Computed values

When grattarolaite (Fe$_{3}$PO$_{7}$) (space group R3m, #160) ((0001) in-plane biaxial strain of +1.2%) is calculated with PET-OMat-S (machine-learned potential) (remark: not the ground state), the energy relative to the unstrained cell is 1.850 meV/atom and the mean in-plane stress, positive in tension is 2.100 GPa.
We ran GGA-PBEsol on HgZnSTe (space group P3m1) (at 1.5 GPa) and found that its lattice constant a is 4.114 Å, its lattice constant c is 7.025 Å, its density is 6.865 g/cm³, its mean distance to the nearest neighbour is 2.494 Å, its shortest distance from Te to its first shell of neighbours is 2.609 Å and its longest distance from Te to its first shell of neighbours is 2.739 Å.
We ran SCAN on trigonal MgCdAsCl (space group P3m1, #156) and found that its calculated band gap is 0.0 eV.
We ran GGA-PBEsol on Ta$_{7}$Co$_{6}$ mu phase ([0001], [11$\bar{2}$0] shear strain component = +2.25%) and found that its mean distance to the nearest neighbour is 2.520 Å, its shortest distance from Ta to its first shell of neighbours is 2.474 Å and its longest distance from Ta to its first shell of neighbours is 3.140 Å.